Simulation summary

According to vdW-DF-cx, WMo3S4Se2Te2 (P3m1) (P3m1 order with 4% unlike pairs) (remark: doubtful: it includes the strain energy of another functional's geometry) has a configurational energy relative to the ordered P3m1 structure containing 0% unlike pairs of -0.146 meV per atom.